Relaxed structures from a DFT study of randomly placed Sb atoms on Al sites in NiAl (Pm-3m); 11.8 per 100 lattice sites, or 24% of the Al sites

They can include metastable forms, forms that only their symmetry keeps from distorting, and reference structures, such as a clean host or a free molecule. Many lattices were held, and may come from another functional. Learned potentials proposed many of the starting structures, and made any amorphous part.

A periodic cell (81 Al, 106 Ni and 25 Sb atoms), relaxed in PBEsol with the lattice free:
212
Lattice="0.0925 -11.7709 5.8177 3.0913 -6.0115 -11.8419 14.6699 2.804 2.8633" pbc="T T T"
Al 4.617 -7.466 -10.474
Ni 6.17 -9.09 -9.059
Ni 3.214 -8.972 -9.067
Ni 6.167 -6.096 -9.041
Ni 9.007 -6.053 -9.021
Ni 3.157 -6.021 -8.962
Ni 11.966 -6.066 -8.912
Al 4.738 -4.613 -7.66
Al 7.611 -4.647 -7.653
Al 4.746 -13.452 -7.553
Al 4.735 -10.606 -7.636
Al 7.561 -10.577 -7.617
Al 7.654 -7.592 -7.638
Sb 4.701 -7.617 -7.547
Al 13.3 -7.568 -7.491
Al 10.478 -7.509 -7.501
Al 10.477 -4.626 -7.528
Al 13.315 -4.591 -7.415
Al 16.256 -4.588 -7.392
Ni 6.245 -3.213 -6.3
Ni 6.173 -9.225 -6.193
Ni 9.006 -9.057 -6.165
Ni 3.253 -6.143 -6.168
Ni 6.124 -6.018 -6.184
Ni 9.003 -3.21 -6.214
Ni 3.369 -12.021 -6.082
Ni 6.145 -11.972 -6.088
Ni 8.976 -11.929 -6.054
Ni 9.036 -6.125 -6.144
Ni 3.272 -14.881 -5.962
Ni 6.164 -14.838 -6.049
Ni 11.876 -8.914 -5.997
Ni 11.87 -6.087 -6.042
Ni 14.701 -6.057 -5.966
Ni 11.861 -3.188 -6.008
Ni 14.747 -3.132 -5.961
Ni 3.185 -17.689 -5.911
Ni 14.651 -8.922 -5.903
Ni 3.309 -8.797 -5.812
Sb 16.412 -10.615 -4.73
Sb 4.451 -4.296 -4.715
Al 4.764 -16.353 -4.616
Al 7.598 -16.271 -4.576
Al 4.772 -13.457 -4.635
Al 13.542 -13.549 -4.605
Al 7.565 -13.4 -4.592
Sb 10.574 -13.342 -4.608
Al 7.57 -10.543 -4.578
Sb 7.49 -7.654 -4.597
Al 10.474 -4.698 -4.556
Al 16.188 -4.593 -4.615
Sb 16.351 -1.616 -4.552
Al 10.585 -16.335 -4.529
Sb 13.236 -10.555 -4.538
Sb 4.614 -10.468 -4.474
Al 10.331 -10.33 -4.525
Al 10.432 -7.528 -4.535
Al 13.214 -7.448 -4.499
Sb 7.612 -4.585 -4.543
Al 13.257 -4.593 -4.526
Sb 10.326 -1.667 -4.524
Al 13.271 -1.668 -4.484
Sb 16.351 -7.456 -4.361
Al 4.55 -7.279 -4.316
Ni 3.375 -14.954 -3.249
Ni 9.088 -14.868 -3.141
Ni 12.072 -14.914 -3.116
Ni 6.176 -14.821 -3.127
Ni 6.173 -11.963 -3.069
Ni 8.944 -11.868 -3.105
Ni 14.61 -3.149 -3.074
Ni 14.83 -14.883 -2.999
Ni 14.809 -12.075 -3.017
Ni 3.062 -8.884 -3.012
Ni 11.826 -8.926 -3.018
Ni 14.635 -8.894 -2.974
Ni 9.016 -6.151 -2.981
Ni 11.801 -6.076 -3.025
Ni 14.561 -6.051 -3.037
Ni 11.803 -3.192 -3.01
Ni 12.008 -12.047 -2.885
Ni 2.887 -11.646 -2.874
Ni 8.922 -9.001 -2.947
Ni 5.973 -8.889 -2.903
Ni 6.173 -6.104 -2.869
Ni 9.04 -3.227 -2.879
Ni 2.793 -2.668 -2.897
Ni 2.829 -6.074 -2.829
Ni 6.165 -3.249 -2.805
Al 16.364 -13.507 -1.683
Al 7.678 -13.375 -1.702
Sb 16.225 -4.659 -1.689
Al 13.144 -1.636 -1.655
Al 10.527 -13.514 -1.645
Al 13.426 -13.49 -1.563
Sb 4.523 -13.339 -1.588
Al 7.379 -10.412 -1.567
Al 13.168 -4.612 -1.557
Sb 10.412 -10.514 -1.511
Sb 16.353 -10.497 -1.547
Al 13.368 -10.443 -1.501
Al 4.439 -10.27 -1.494
Al 1.452 -10.243 -1.51
Al 4.482 -7.494 -1.504
Al 10.396 -7.499 -1.512
Al 13.217 -7.493 -1.532
Al 16.093 -7.488 -1.47
Al 10.396 -4.658 -1.515
Sb 4.46 -4.619 -1.503
Al 7.611 -1.753 -1.55
Al 10.388 -1.638 -1.516
Sb 4.565 -1.43 -1.512
Al 1.468 -7.473 -1.44
Al 7.52 -7.539 -1.442
Al 7.625 -4.678 -1.436
Al 1.504 -4.423 -1.388
Sb 15.992 -1.479 -1.365
Al 1.467 -1.318 -1.396
Ni 12.025 -12.017 -0.162
Ni 8.967 -0.156 -0.162
Ni 11.73 -0.089 -0.156
Ni 14.753 -11.969 -0.11
Ni 2.884 -11.676 -0.138
Ni 5.826 -11.646 -0.084
Ni 2.951 -8.856 -0.092
Ni 5.941 -8.895 -0.094
Ni 14.674 -8.899 -0.084
Ni 6.063 -6.09 -0.068
Ni 14.624 -6.04 -0.077
Ni 14.73 -3.344 -0.09
Ni 6.105 -3.182 -0.102
Ni 11.753 -3.177 -0.129
Ni 8.995 -3.139 -0.068
Ni 8.775 -11.818 -0.026
Ni 8.927 -8.981 -0.044
Ni 11.859 -8.956 -0.048
Ni 8.975 -6.111 -0.013
Ni 11.794 -6.067 -0.04
Ni 2.906 -6.044 -0.049
Ni 2.925 -2.919 -0.043
Ni 3.013 0.028 0.03
Ni 14.663 0.157 0.036
Ni 2.789 -14.404 0.053
Ni 5.815 0.106 0.123
Sb 13.301 -1.706 1.243
Al 13.28 -10.442 1.34
Al 7.397 -10.276 1.318
Al 4.354 -10.22 1.331
Al 4.472 -7.428 1.337
Al 7.49 -4.654 1.346
Sb 7.158 -13.257 1.35
Al 4.236 -12.995 1.384
Al 10.4 -10.396 1.432
Al 1.515 -10.278 1.396
Al 16.054 -10.293 1.398
Al 1.544 -7.461 1.4
Al 7.459 -7.5 1.393
Al 10.391 -7.53 1.392
Al 13.243 -7.499 1.378
Al 13.233 -4.657 1.385
Al 10.364 -4.598 1.384
Al 1.62 -4.47 1.373
Al 4.505 -4.544 1.378
Al 4.435 -1.571 1.414
Sb 7.424 -1.559 1.367
Al 10.368 -1.543 1.405
Al 10.216 1.367 1.401
Al 1.426 -13.017 1.451
Sb 13.121 1.461 1.509
Ni 5.751 -11.54 2.687
Ni 8.948 -11.889 2.831
Ni 11.891 -11.885 2.811
Ni 14.725 -11.834 2.77
Ni 8.943 -8.973 2.81
Ni 11.858 -8.98 2.812
Ni 5.873 -8.866 2.781
Ni 14.661 -8.886 2.816
Ni 3.013 -8.844 2.846
Ni 8.977 -6.077 2.833
Ni 14.702 -6.073 2.828
Ni 0.243 -5.963 2.784
Ni 3.046 -6.007 2.756
Ni 5.928 -6.043 2.777
Ni 11.801 -6.032 2.842
Ni 5.924 -3.099 2.784
Ni 8.98 -3.054 2.809
Ni 11.733 -3.12 2.785
Ni 2.945 -11.64 2.925
Ni 14.788 -3.199 2.868
Ni 14.799 -0.099 2.882
Ni 11.582 0.01 3.024
Al 13.296 -10.402 4.223
Al 10.405 -7.559 4.212
Al 7.416 -7.49 4.2
Al 13.287 -4.649 4.218
Sb 7.415 -10.426 4.306
Al 10.453 -10.422 4.258
Al 4.412 -10.215 4.34
Al 13.266 -7.499 4.289
Al 4.506 -7.408 4.296
Sb 7.467 -4.534 4.29
Al 10.437 -4.508 4.269
Sb 13.18 -1.627 4.349
Al 1.541 -10.271 4.385
Ni 9.045 -6.142 5.567
Ni 11.754 -6.108 5.65
Ni 8.981 -8.923 5.73
Ni 11.803 -8.925 5.692
Ni 14.805 -6.11 5.689
Ni 5.941 -8.856 5.813
Ni 14.729 -8.87 5.776
Al 13.275 -7.447 7.259

A periodic cell (81 Al, 106 Ni and 25 Sb atoms), relaxed in PBEsol with the lattice free:
212
Lattice="0.0773 -11.7672 5.827 3.0541 -5.9853 -11.8191 14.6523 2.8282 2.8806" pbc="T T T"
Al 4.575 -7.423 -10.446
Ni 6.099 -9.047 -9.012
Ni 3.163 -8.911 -9.04
Ni 6.107 -6.03 -8.997
Ni 8.943 -6.006 -8.98
Ni 3.106 -5.988 -8.944
Ni 11.915 -6.023 -8.892
Al 4.661 -10.557 -7.589
Al 7.483 -10.529 -7.566
Al 7.587 -7.535 -7.591
Al 4.671 -4.568 -7.597
Al 7.55 -4.592 -7.593
Al 4.685 -13.415 -7.506
Sb 4.648 -7.555 -7.522
Al 10.42 -7.462 -7.462
Al 13.254 -7.526 -7.473
Al 10.417 -4.588 -7.49
Al 13.263 -4.562 -7.399
Al 16.212 -4.54 -7.381
Ni 6.175 -3.15 -6.233
Ni 8.95 -3.152 -6.158
Ni 6.103 -9.156 -6.149
Ni 8.947 -9.012 -6.135
Ni 3.183 -6.119 -6.113
Ni 8.98 -6.077 -6.1
Ni 6.063 -5.974 -6.116
Ni 6.102 -14.809 -6.007
Ni 3.304 -11.976 -6.01
Ni 6.078 -11.931 -6.048
Ni 8.913 -11.898 -6.03
Ni 11.832 -8.887 -5.996
Ni 14.617 -8.948 -5.961
Ni 11.823 -6.051 -6.016
Ni 14.665 -6.016 -5.96
Ni 11.813 -3.168 -5.98
Ni 14.705 -3.119 -5.958
Ni 3.157 -17.661 -5.906
Ni 3.233 -14.865 -5.933
Ni 3.272 -8.815 -5.828
Sb 16.36 -10.579 -4.675
Al 4.698 -16.315 -4.57
Al 13.469 -13.503 -4.566
Al 4.716 -13.425 -4.593
Sb 10.496 -13.318 -4.575
Sb 7.451 -7.61 -4.557
Al 16.145 -4.573 -4.599
Sb 4.421 -4.322 -4.649
Al 10.514 -16.294 -4.486
Al 7.536 -16.24 -4.532
Al 7.492 -13.357 -4.546
Al 7.527 -10.503 -4.549
Sb 13.188 -10.52 -4.512
Al 10.289 -10.302 -4.515
Al 10.396 -7.496 -4.522
Al 13.19 -7.432 -4.508
Al 10.427 -4.666 -4.517
Al 13.222 -4.57 -4.511
Sb 7.571 -4.538 -4.476
Sb 10.322 -1.639 -4.475
Al 13.237 -1.65 -4.466
Sb 16.28 -1.589 -4.53
Sb 4.58 -10.433 -4.435
Sb 16.292 -7.437 -4.354
Al 4.521 -7.307 -4.3
Ni 3.31 -14.92 -3.196
Ni 11.989 -14.866 -3.066
Ni 6.113 -14.799 -3.075
Ni 9.025 -14.841 -3.092
Ni 8.898 -11.829 -3.077
Ni 14.578 -3.143 -3.053
Ni 14.749 -14.84 -2.963
Ni 14.736 -12.05 -2.979
Ni 6.135 -11.904 -3.022
Ni 3.026 -8.877 -2.967
Ni 11.798 -8.882 -3.022
Ni 11.775 -6.054 -3.02
Ni 14.527 -6.035 -3.03
Ni 11.777 -3.181 -2.981
Ni 11.951 -12.022 -2.868
Ni 2.88 -11.651 -2.868
Ni 8.894 -8.965 -2.937
Ni 5.964 -8.88 -2.867
Ni 14.589 -8.868 -2.95
Ni 8.971 -6.123 -2.94
Ni 2.832 -2.701 -2.911
Ni 2.837 -6.059 -2.829
Ni 6.104 -6.08 -2.836
Ni 6.092 -3.143 -2.757
Ni 8.985 -3.142 -2.822
Al 16.299 -13.469 -1.656
Al 7.62 -13.34 -1.668
Sb 16.183 -4.642 -1.659
Al 10.463 -13.471 -1.596
Sb 4.498 -13.303 -1.563
Al 13.113 -1.612 -1.645
Al 13.355 -13.448 -1.519
Sb 10.387 -10.465 -1.503
Sb 16.284 -10.471 -1.507
Al 7.371 -10.384 -1.529
Al 13.315 -10.408 -1.476
Al 1.447 -10.251 -1.494
Al 4.431 -10.256 -1.47
Al 4.464 -7.48 -1.48
Al 10.374 -7.462 -1.498
Al 13.191 -7.467 -1.512
Al 16.063 -7.478 -1.454
Sb 4.433 -4.595 -1.452
Al 10.358 -4.627 -1.507
Al 13.144 -4.597 -1.539
Al 7.565 -1.687 -1.484
Al 10.356 -1.592 -1.472
Sb 4.538 -1.402 -1.494
Al 1.468 -7.473 -1.435
Al 7.485 -7.509 -1.416
Al 7.567 -4.628 -1.413
Al 1.49 -4.421 -1.379
Al 1.485 -1.326 -1.418
Sb 15.951 -1.464 -1.344
Ni 11.965 -11.957 -0.11
Ni 14.681 -11.925 -0.072
Ni 2.892 -11.684 -0.112
Ni 5.832 -11.636 -0.064
Ni 2.942 -8.854 -0.075
Ni 5.933 -8.877 -0.066
Ni 14.645 -8.876 -0.055
Ni 14.701 -3.323 -0.059
Ni 11.729 -3.155 -0.124
Ni 8.937 -0.089 -0.11
Ni 11.714 -0.052 -0.138
Ni 2.799 -14.43 0.049
Ni 8.79 -11.815 -0.027
Ni 8.915 -8.944 -0.022
Ni 11.827 -8.918 -0.022
Ni 6.027 -6.068 -0.036
Ni 8.942 -6.073 -0.008
Ni 2.886 -6.038 -0.029
Ni 11.771 -6.038 -0.024
Ni 14.607 -6.02 -0.048
Ni 6.056 -3.146 -0.04
Ni 8.965 -3.124 -0.049
Ni 2.911 -2.906 -0.025
Ni 2.996 0.04 0.028
Ni 5.818 0.109 0.128
Ni 14.654 0.181 0.056
Al 7.396 -10.257 1.336
Al 4.354 -10.215 1.346
Sb 13.271 -1.676 1.258
Sb 7.175 -13.222 1.389
Al 4.261 -13.016 1.394
Al 13.252 -10.4 1.372
Al 1.511 -10.279 1.4
Al 16.031 -10.269 1.433
Al 1.527 -7.454 1.411
Al 7.436 -7.475 1.412
Al 10.363 -7.497 1.409
Al 13.224 -7.47 1.4
Al 4.444 -7.415 1.361
Al 7.455 -4.634 1.365
Al 10.342 -4.575 1.393
Al 13.204 -4.632 1.408
Al 1.596 -4.457 1.387
Al 4.468 -4.532 1.415
Al 4.405 -1.545 1.439
Sb 7.406 -1.546 1.405
Al 10.348 -1.532 1.411
Al 10.202 1.4 1.418
Al 1.434 -13.032 1.453
Al 10.377 -10.364 1.457
Sb 13.105 1.498 1.509
Ni 5.752 -11.528 2.719
Ni 11.867 -11.835 2.846
Ni 14.685 -11.815 2.789
Ni 8.921 -8.939 2.829
Ni 11.833 -8.94 2.84
Ni 14.642 -8.858 2.849
Ni 5.849 -8.842 2.794
Ni 8.945 -6.058 2.841
Ni 0.223 -5.962 2.794
Ni 3.004 -5.991 2.79
Ni 5.894 -6.031 2.802
Ni 5.868 -3.068 2.805
Ni 11.709 -3.105 2.817
Ni 8.97 -3.049 2.819
Ni 8.922 -11.855 2.878
Ni 2.952 -11.645 2.913
Ni 2.99 -8.835 2.852
Ni 11.781 -6.019 2.853
Ni 14.675 -6.04 2.854
Ni 14.76 -3.186 2.875
Ni 14.784 -0.044 2.887
Ni 11.572 0.021 3.004
Al 13.275 -10.368 4.248
Al 7.383 -7.467 4.216
Al 10.374 -7.521 4.233
Al 13.249 -4.62 4.246
Sb 7.387 -10.381 4.327
Al 10.427 -10.386 4.283
Al 4.387 -10.197 4.35
Al 13.243 -7.462 4.317
Al 4.467 -7.392 4.314
Sb 7.429 -4.514 4.287
Al 10.397 -4.516 4.261
Sb 13.179 -1.597 4.341
Al 1.537 -10.269 4.381
Ni 8.987 -6.123 5.591
Ni 8.964 -8.902 5.742
Ni 11.772 -8.886 5.706
Ni 11.715 -6.076 5.674
Ni 14.794 -6.082 5.713
Ni 5.879 -8.835 5.828
Ni 14.712 -8.846 5.785
Al 13.249 -7.421 7.27

A periodic cell (81 Al, 106 Ni and 25 Sb atoms), relaxed in PBEsol with the lattice free:
212
Lattice="-2.9735 5.8572 -11.5841 3.2517 -12.0504 -6.0256 -14.7334 -2.6772 0.0903" pbc="T T T"
Ni 0.162 -5.958 -17.452
Al -4.103 -7.752 -16.071
Al -7.043 -7.695 -16.076
Al -10.041 -7.467 -16.06
Sb -4.167 -4.525 -16.126
Al -13.113 -7.257 -15.965
Al -7.03 -4.661 -16.025
Al -1.249 -4.504 -16.022
Ni -11.256 -3.195 -14.801
Ni -5.557 -6.222 -14.684
Ni -8.39 -6.14 -14.662
Ni -2.725 -6.092 -14.73
Ni -11.481 -5.974 -14.65
Ni -8.4 -3.225 -14.725
Ni -8.379 -9.129 -14.639
Ni -11.768 -8.789 -14.56
Ni 0.153 -5.98 -14.624
Ni -5.622 -2.979 -14.622
Ni -2.716 -2.929 -14.57
Ni -14.565 -5.773 -14.512
Ni -14.974 -2.33 -14.339
Al -6.916 -7.671 -13.265
Al -4.17 -7.741 -13.275
Sb -13.315 -3.909 -13.297
Sb -9.925 -7.628 -13.223
Sb -1.33 -7.576 -13.189
Al -6.975 -4.727 -13.205
Al -1.265 -4.452 -13.166
Sb -10.64 -1.144 -13.235
Al -10.164 -10.384 -13.149
Al -13.138 -10.212 -13.113
Al -13.119 -7.234 -13.084
Sb -9.968 -4.467 -13.065
Sb -4.15 -4.545 -13.058
Sb -7.213 -1.594 -13.094
Al -4.224 -1.426 -13.11
Al -1.448 -1.417 -13.098
Al -7.34 1.441 -13.084
Al -4.424 1.388 -12.972
Al -13.618 -0.919 -12.899
Al -10.481 1.66 -12.873
Al -16.324 -1.084 -12.83
Ni -2.808 -9.207 -11.808
Ni -8.343 -9.126 -11.829
Ni -5.574 -9.006 -11.759
Ni -5.517 -6.279 -11.763
Ni -8.281 -6.24 -11.763
Ni 0.133 -5.978 -11.755
Ni 0.137 -9.034 -11.719
Ni -11.66 -8.87 -11.705
Ni -11.26 -6.279 -11.623
Ni -2.701 -6.061 -11.612
Ni -14.729 -5.664 -11.649
Ni -8.232 -3.343 -11.586
Ni -5.612 -2.986 -11.584
Ni -2.777 -2.894 -11.645
Ni -12.073 -2.426 -11.576
Ni -5.798 -0.042 -11.591
Ni -2.883 -0.019 -11.561
Ni -8.89 0.107 -11.633
Ni -8.816 2.895 -11.553
Ni -5.924 2.868 -11.554
Ni -14.884 -2.536 -11.539
Ni -12.092 0.362 -11.535
Ni -3.016 2.954 -11.486
Ni -11.924 3.057 -11.404
Ni -14.964 0.447 -11.325
Ni -14.932 3.287 -11.31
Sb -4.431 -10.872 -10.623
Al -9.945 -1.773 -10.466
Sb -12.793 -4.601 -10.437
Al -10.068 -10.307 -10.336
Al -13.144 -10.188 -10.259
Al -9.814 -7.649 -10.256
Al -6.938 -7.647 -10.285
Al -4.071 -7.592 -10.269
Al -13.05 -7.389 -10.289
Al -9.639 -4.88 -10.312
Al -6.875 -4.759 -10.29
Al -1.31 -4.497 -10.307
Al -7.177 -10.385 -10.21
Al -1.239 -7.444 -10.222
Al -4.149 -4.546 -10.179
Al -7.207 -1.527 -10.216
Al -4.265 -1.515 -10.188
Al -1.363 -1.47 -10.202
Al -7.352 1.378 -10.196
Al -10.347 1.441 -10.104
Al -4.429 1.431 -10.147
Al -1.623 1.533 -10.087
Al -4.525 4.459 -10.077
Sb -13.365 -1.187 -9.875
Al -13.438 1.796 -9.923
Al -16.438 1.853 -9.943
Ni -11.042 -3.461 -9.165
Ni -8.45 -3.238 -8.969
Ni -11.551 -8.839 -8.921
Ni -11.253 -6.159 -8.948
Ni 0.211 -5.988 -8.914
Ni -5.685 -3.075 -8.879
Ni -8.854 -0.107 -8.864
Ni -11.726 -11.584 -8.81
Ni -5.507 -9.053 -8.826
Ni 0.239 -8.897 -8.843
Ni -8.296 -6.295 -8.843
Ni -5.51 -6.157 -8.848
Ni -2.722 -6.019 -8.828
Ni -14.542 -5.804 -8.848
Ni -2.76 -3.035 -8.809
Ni -5.797 -0.095 -8.805
Ni -8.523 -11.787 -8.704
Ni -8.427 -8.996 -8.728
Ni -2.538 -8.821 -8.718
Ni -2.941 -0.025 -8.698
Ni -8.818 2.831 -8.712
Ni -5.925 2.813 -8.712
Ni -3.108 2.965 -8.682
Ni -5.64 -11.954 -8.597
Ni -15.018 -2.458 -8.458
Ni -11.932 0.345 -8.465
Ni -15.038 0.404 -8.511
Al -9.78 -4.786 -7.556
Al -12.946 -7.366 -7.522
Al -6.992 -4.688 -7.523
Al -1.249 -4.575 -7.514
Sb -10.497 -1.674 -7.532
Al -7.172 -1.677 -7.523
Sb -3.89 -10.53 -7.374
Al -6.88 -7.626 -7.374
Al -9.913 -7.514 -7.435
Al -4.091 -7.429 -7.355
Al 1.63 -7.428 -7.407
Al -4.178 -4.515 -7.374
Sb -12.788 -4.161 -7.409
Al -4.387 -1.587 -7.38
Al -7.368 1.309 -7.43
Al -10.119 -13.202 -7.26
Al -6.983 -10.435 -7.28
Sb -10.096 -10.319 -7.315
Al -1.031 -10.202 -7.291
Al 1.729 -10.236 -7.265
Al -1.171 -7.355 -7.343
Al -4.5 1.362 -7.31
Sb -1.362 -1.572 -7.198
Al -10.186 1.447 -7.176
Al -1.704 1.628 -7.166
Al -13.572 -1.044 -7.02
Ni -8.467 -3.234 -6.258
Ni -11.411 -6.117 -6.217
Ni -14.275 -5.905 -6.193
Ni -8.74 -0.454 -6.248
Ni -8.343 -6.22 -6.08
Ni 0.304 -5.891 -5.986
Ni -5.766 -3.157 -6.02
Ni -5.93 -0.224 -5.976
Ni -5.507 -12.012 -5.886
Ni 0.274 -11.931 -5.936
Ni -8.406 -8.956 -5.857
Ni -5.388 -9.033 -5.907
Ni -2.589 -8.732 -5.894
Ni -5.581 -6.017 -5.924
Ni -2.713 -5.931 -5.937
Ni -3.109 -0.036 -5.866
Ni -2.633 -12.155 -5.809
Ni -8.524 -11.853 -5.838
Ni -11.608 -8.713 -5.827
Ni 0.309 -8.676 -5.793
Ni -3.027 -2.888 -5.774
Ni -11.693 -11.497 -5.677
Ni -11.94 0.262 -5.71
Ni -15.014 -2.376 -5.571
Ni -14.977 0.428 -5.642
Ni -12.242 -2.357 -5.496
Sb -10.527 -4.2 -4.721
Al -6.831 -7.628 -4.562
Sb -1.261 -4.3 -4.554
Al -7.41 -1.783 -4.603
Al -6.907 -10.516 -4.533
Al -4.089 -7.412 -4.503
Al -13.019 -7.048 -4.493
Al -4.567 -1.645 -4.472
Al -9.972 -10.358 -4.442
Al -1.204 -7.274 -4.414
Sb -7.333 -4.635 -4.363
Al -4.306 -4.491 -4.433
Sb -9.975 -7.361 -4.3
Al 1.707 -7.278 -4.336
Sb -13.656 -4.092 -4.264
Sb -10.317 -1.179 -4.268
Al -1.634 1.674 -4.263
Al -1.792 -1.174 -4.218
Sb -4.543 1.438 -4.225
Al -13.52 -0.943 -4.106
Ni -6.22 -0.323 -3.165
Ni -5.604 -5.989 -3.039
Ni -2.764 -5.865 -2.986
Ni -2.912 -3.006 -2.996
Ni 0.142 -5.748 -2.949
Ni -6.069 -2.976 -2.872
Ni -12.073 -2.549 -2.778
Ni -12.032 -5.393 -2.733
Ni -9.306 -5.311 -2.742
Ni -0.049 -2.989 -2.73
Ni -8.926 -2.736 -2.707
Ni -14.942 -2.342 -2.69
Ni -2.909 0.343 -2.587
Sb -4.534 -1.392 -1.524
Sb -1.452 -1.396 -1.364
Al -7.459 -1.485 -1.304
Al -13.348 -3.98 -1.2
Al -10.585 -3.976 -1.242
Al -10.415 -1.281 -1.233
